DFT results

r²SCAN gives the (010) surface of Ag2AsS3 [Imm2] (5.7 Å film) a calculated Eg of 0.00 eV. GGA-PBEsol gives a (100) film of RuCoNiAl (about 7 Å thick, with Pt for the outermost Al) an electronic density of states near the Fermi level (within about 0.2 eV) of 1.542 states/eV per atom, a degree of spin polarisation around EF of -32.79 % and a maximum local spin moment of 1.697 μ_B. HSE predicts that a Sn2Ge3SeTe4(100) slab [Imm2] (film 8.4 angstroms in thickness) (remark: doubtful) has an ionization energy of 4.62 eV. HSE predicts that Mn replacing Y (17-fold site) in YSi3 [I4/mmm] (1 of 8 replaced) has an electronic density of states near the Fermi level (within about 0.4 eV) of 0.298 states/eV per atom, a degree of spin polarisation around EF of 1.05 %, a total spin moment per cell of 4.525 μ_B and a maximum local spin moment of 4.470 μ_B.